Calculated properties

formula, space group, case, theory, remark, IP [eV]
(001) low-temperature orthorhombic NaCN surface, Pmmn, film thickness 9.7 Å, HSE06, -, 8.1
(100) ordered Mg0.25Zn0.75O surface, I4/mmm, film thickness 10.6 Å, PBEsol, -, 4.9
Mg2CdHgSe4, P3m1, "(11-20) surface, 4.3 Å film", N12, -, 5.7
(11-20) NiCaO3 surface, R-3c, film thickness 10.6 Å, HSE06, -, 7.4
(100) BiScO3 surface, Pnma, film thickness 8.8 Å, mBEEF, -, 5.8
ZrS2Br2, -, "point defect Cl_Br in a sheet, 6.25% Cl-doped", HISS, doubtful: the result may have an error that comes from the set-up or the analysis, 7.2
(010) Zn2CaRb2S4 surface, C2/m, film thickness 4.0 Å, HSE06, -, 5.1
Zr3TiS8, -, "neutral S vacancy (next to 1 Ti and 2 Zr) in a sheet, 36-atom cell", r²SCAN+D3(BJ)-ATM, -, 5.5